Calculated properties

At the ωB97X-D3(BJ) level, the saddle point for the gas-phase Al(CH3)2Cl + CH3CH2OH → Al(CH3CH2O)(CH3)Cl + CH4 protonolysis reaction (singlet reaction channel) shows an absolute value of the imaginary frequency of 1353 1/cm, an additional inter-reactant Al–H bond distance of 1.79 angstrom, a MBO of the extra Al–H bond between the two reactants of 0.15 and a sum of Hirshfeld atomic charges Σq over the fragment from reactant 1 of -0.04 e.